DFT results

transition-state theory on rev-vdW-DF2//r2SCAN+rVV10 gives the reaction toluidine → C7H8N* + H* (by N-H scission, opening one of the surface's Si-O bonds; toluidine = p-toluidine) on methylated amorphous SiO2 as a model for SiOCH, with 2.8 Si–CH3 nm⁻² and 1.4 OH nm⁻² (A = 1.45 nm², P = 10 Pa) (remark: this method missed its lab check on sticking probabilities; one patch of a glass that a learned potential made; the product can fall back, so it assumes a further step that takes 1 s; the slab may have a lower form; with estimated vibrations) a log10 of the net turnover frequency in s⁻¹ at 150 °C, neglecting competing reactions of -21.6, a log10 of the net turnover frequency in s⁻¹ at 250 °C, neglecting competing reactions of -20.4, a log10 of the net turnover frequency in s⁻¹ at 350 °C, neglecting competing reactions of -19.6 and a log10 of the net turnover frequency in s⁻¹ at 450 °C, neglecting competing reactions of -19.0.